Zn(C2H5)2 adsorbed on Mo(110) precovered with 10.7 F per nm², 1.12 nm² cell by RPBE//rev-vdW-DF2 (remark: the same calculation in rev-vdW-DF2 missed its lab check on clean surfaces; the layer rearranges into a higher form than its reference, and a lower one may exist; an adsorbed state may be short-lived; it may split as it lands; the layer has a lower arrangement that the search missed) => change in adsorbate binding energy from the clean surface (positive = weakened, negative = strengthened) 0.40 eV
SiIN(CH3)2 adsorbate on a Si/Ti-terminated (131) slab of C54-type TiSi2 (bulk axes a < b < c) by optB88-vdW//rev-vdW-DF2 (remark: the same calculation in rev-vdW-DF2 missed its lab check; a bond is so stretched that an adsorbate may be little more than its pieces; some starts fell apart, so it may be short-lived) => formation energy with respect to gaseous CH4, NH3, SiH4, HI and H2 -1.93 eV
amorphous InGaZnO4 (cooled at 3 K/ps), Zn atom (bonded to 4 O; 3.54 Å from the defect) at an O vacancy (charge +2; the missing O was bonded to 3 Ga; nearest metals Ga at 1.7 Å, Ga at 2.1 Å, Ga at 2.7 Å, Ga at 2.7 Å and In at 3.3 Å) by r²SCAN (remark: such values missed their lab check; a learned potential made the glass; includes a lasting rearrangement of the glass) => zinc-67 quadrupolar coupling C_Q -13.3 MHz, asymmetry parameter η of the electric field gradient tensor 0.63
ionizing collision of an electron with a free RuI(CO) molecule producing Ru(CO) + I⁺ + 2e by PBE0-D3(BJ)//ωB97X-D3(BJ) (remark: not checked against measurements; includes a large, rough spin-orbit shift; a ground state's spin is unsure) => thermochemical threshold at 0 K 12.88 eV